CF3COOH on TiN(111) terminated by a complete O layer in the following N positions, with H on one third of the O, adsorbed without dissociation, 1.08/nm²; r²SCAN+rVV10 (remark: an idealized termination); Bader charge on the adsorbate (net, positive for electron loss) -0.06 e; change in work function on adsorption (ΔΦ) 0.81 eV
Mo(CO)6 on the bare nickel (111) surface, adsorbed without dissociation, 1.20/nm²; r²SCAN+rVV10 (remark: at best metastable, as a reacted form is lower in r2SCAN+rVV10); Bader charge on the adsorbate (net, positive for electron loss) -0.97 e; change in work function on adsorption (ΔΦ) 0.24 eV; absolute Hirshfeld spin moment of the adsorbate 0.03 μ_B
SiH3(NiPr2) adsorbed on fluorinated monoclinic HfO2(-111), with 18.3 F per nm², coverage 0.76 per nm², intact; r²SCAN+rVV10 (remark: the surface is metastable, as it has a lower form; a bond of the surface opens); Bader charge on the adsorbate (net, positive for electron loss) 0.16 e; vacuum-level change caused by the adsorbate -0.71 eV
Zr(NMe2)4 adsorbed on bare Ge(100), with buckled dimers (p(2×2)), coverage 0.78 per nm², intact; r²SCAN+rVV10; Bader charge on the adsorbate (net, positive for electron loss) 0.14 e; vacuum-level change caused by the adsorbate -1.33 eV
Zr(NEtMe)4 adsorbed on bare monoclinic ZrO2(-111), adsorbed without dissociation, 0.75/nm²; r²SCAN+rVV10; Bader charge on the adsorbate (net, positive for electron loss) 0.09 e; vacuum-level change caused by the adsorbate -0.63 eV
Ru(0001) with adsorbed CH3NC(CH3)NC; rev-vdW-DF2; Bader charge on the adsorbate (net) -0.64 e; ΔΦ (after minus before adsorption) at one adsorbate per 1.02 nm² -0.87 eV; upper end of the adsorbate's harmonic vibrational spectrum 3066 cm^-1
atomic Ir adsorbed on Al/Ir-terminated IrAl(110); rev-vdW-DF2; Bader charge on the adsorbate (net) -1.11 e; ΔΦ (after minus before adsorption) at one adsorbate per 1.02 nm² -0.16 eV; upper end of the adsorbate's harmonic vibrational spectrum 146 cm^-1
Al(CH3)Cl adsorbed on Al/Sc-terminated Al3Sc(111); rev-vdW-DF2; Bader charge on the adsorbate (net) -0.35 e; ΔΦ (after minus before adsorption) at one adsorbate per 1.16 nm² 0.03 eV; upper end of the adsorbate's harmonic vibrational spectrum 3025 cm^-1
AlMe2(OiPr) adsorbed on hydroxylated wurtzite ZnO(10-10), with 3.0 terminal OH, 3.0 bridging OH and 3.0 H2O per nm², adsorbed without dissociation, 0.75/nm²; r²SCAN+rVV10; Bader charge on the adsorbate (net, positive for electron loss) 0.07 e; vacuum-level change caused by the adsorbate 0.49 eV
GaEt3 adsorbed on α-cristobalite SiO2(101) with 2.4 OSiMe3 and 2.4 OH per nm², adsorbed without dissociation, 0.61/nm²; r²SCAN+rVV10 (remark: distant slab atoms move, so it may depend on the cell's size; one of several forms of this termination); Bader charge on the adsorbate (net, positive for electron loss) -0.01 e; vacuum-level change caused by the adsorbate 0.14 eV
CH2F2 on the bare copper (111) surface, adsorbed without dissociation, 1.14/nm²; r²SCAN+rVV10; Bader charge on the adsorbate (net, positive for electron loss) -0.05 e; change in work function on adsorption (ΔΦ) -0.56 eV
C2H5OH adsorbed on bare Al(111), adsorbed without dissociation, 0.91/nm²; r²SCAN+rVV10 (remark: some Bader basins are ill defined); Bader charge on the adsorbate (net, positive for electron loss) -0.11 e
HNMe2 adsorbed on bare rutile TiO2(110), adsorbed without dissociation, 0.87/nm²; r²SCAN+rVV10; Bader charge on the adsorbate (net, positive for electron loss) 0.14 e; vacuum-level change caused by the adsorbate -0.87 eV
iPrOH adsorbed on a free monolayer of MoS2, adsorbed without dissociation, 0.72/nm²; r²SCAN+rVV10; Bader charge on the adsorbate (net, positive for electron loss) 0.00 e; vacuum-level change caused by the adsorbate -0.05 eV
SiCl4 adsorbed on Si0.5Ge0.5(100)-(2×1), with one H on each dimer atom, coverage 0.82 per nm², intact; r²SCAN+rVV10 (remark: one random arrangement of the alloy); Bader charge on the adsorbate (net, positive for electron loss) -0.02 e; vacuum-level change caused by the adsorbate -0.03 eV
SiBrCl2 on Si-terminated NbSi2(10-12); rev-vdW-DF2; Bader charge on the adsorbate (net) -0.52 e; ΔΦ (after minus before adsorption) at one adsorbate per 1.53 nm² 0.26 eV; upper end of the adsorbate's harmonic vibrational spectrum 474 cm^-1
cyclo-C(CHCH)CHCHCHCH adsorbed on Ir(211); rev-vdW-DF2; Bader charge on the adsorbate (net) -0.29 e; ΔΦ (after minus before adsorption) at one adsorbate per 1.09 nm² -0.98 eV; upper end of the adsorbate's harmonic vibrational spectrum 3123 cm^-1
AlI2 on Al-terminated Al3Ta(110); rev-vdW-DF2; Bader charge on the adsorbate (net) -0.43 e; ΔΦ (after minus before adsorption) at one adsorbate per 1.4 nm² 0.15 eV; upper end of the adsorbate's harmonic vibrational spectrum 335 cm^-1
CHCCC adsorbed on Mo(321); rev-vdW-DF2; Bader charge on the adsorbate (net) -2.39 e; ΔΦ (after minus before adsorption) at one adsorbate per 1.11 nm² -0.02 eV; upper end of the adsorbate's harmonic vibrational spectrum 2965 cm^-1
HBr adsorbed on hydroxylated bixbyite In2O3(111), with 3.4 bridging OH per nm², coverage 0.56 per nm², intact; r²SCAN+rVV10 (remark: at best metastable, as a reacted form is lower in r2SCAN+rVV10); Bader charge on the adsorbate (net, positive for electron loss) -0.01 e; vacuum-level change caused by the adsorbate -0.09 eV
SiCl2OH adsorbed on Si-terminated Mo3Si(110); rev-vdW-DF2; Bader charge on the adsorbate (net) -0.44 e; ΔΦ (after minus before adsorption) at one adsorbate per 1.35 nm² 0.13 eV; upper end of the adsorbate's harmonic vibrational spectrum 3697 cm^-1
SiHI2 adsorbate on Si-terminated CoSi2(111) bearing 6.3 I atoms nm⁻², surface cell area 1.12 nm²; rev-vdW-DF2; Bader charge on the adsorbate (net) -0.25 e; ΔΦ_ads 0.48 eV; upper end of the adsorbate's harmonic vibrational spectrum 2159 cm^-1
CCCCC on the mixed cobalt/silicon-terminated CoSi (100) surface; rev-vdW-DF2; Bader charge on the adsorbate (net) -2.78 e; ΔΦ (after minus before adsorption) at one adsorbate per 1.17 nm² 0.28 eV; upper end of the adsorbate's harmonic vibrational spectrum 1726 cm^-1
(benzene)(1,3-cyclohexadiene)ruthenium adsorbed on bare Cu2O(111), adsorbed without dissociation, 0.81/nm²; r²SCAN+rVV10 (remark: partly dissociated, with a bond stretched by over 18%); Bader charge on the adsorbate (net, positive for electron loss) 0.11 e; vacuum-level change caused by the adsorbate -0.90 eV